PHF4 (tetrafluorophosphorane) [#14]; r²SCAN+rVV10; energy separation between the two highest valence bands: 0.00 eV
TaZn7 [#225]; r2SCAN; N(EF) including spin-orbit coupling: 0.24 per eV per atom; cohesion energy calculated with SO coupling: 2.23 eV/atom
CaPd2In [Fm-3m]; r2SCAN; shear elastic modulus: 24.7 GPa; Young's modulus of elasticity: 68.1 GPa; Poisson's coefficient ν: 0.38; crystallographic density Dx: 8.03 g/cm3; inverse volume compressibility: 92.3 GPa; A^U: 0.71
LiCa2Pd3 [#166]; r2SCAN; imaginary dielectric function ε2 (interband only) at 3 eV: 8.7; imaginary dielectric function ε2 (interband only) at 5 eV: 6.2
ScCu3 [R-3m]; r2SCAN; E_form: -0.19 eV/atom
C13H14ClN5 [#2]; HSE06; calculated energy gap: 3.27 eV
K4Ta2S11 [P-1]; r²SCAN+rVV10; rate of change of the band gap with pressure: -42.2 meV/GPa; calculated derivative of the band gap with respect to ln V: 0.63 eV; calculated volume deformation potential of the minimum direct band gap: 0.22 eV; inverse volume compressibility: 14.8 GPa
Fe3Pd12Ag [P4/mmm]; r2SCAN; E_form: -0.13 eV/atom
C7H9FN2O2 [#2]; r²SCAN+rVV10; me* at 16° from a: 1.4 m_e; electron effective mass at 9° from [1−11]: 3.4 m_e; electron effective mass at 9° from [1−1−1]: 14 m_e
Mn2TaAl [Fm-3m]; r2SCAN; σ_abs/V for a small spherical nanoparticle in water at λ = 400–700 nm: 13 μm²/μm³; σ_abs/V for a small spherical nanoparticle in water at λ = 700–1350 nm: 5.8 μm²/μm³
Sc2TiRh3 [P4/mmm]; r2SCAN; elastic stiffness constant C11: 239 GPa; elastic stiffness constant C12: 107 GPa; elastic stiffness constant C13: 140 GPa; elastic stiffness constant C33: 179 GPa; elastic stiffness constant C44: 58.5 GPa; elastic stiffness constant C66: 53.0 GPa
Cs2ReO2F4 [#12]; r2SCAN; calculated energy gap: 1.87 eV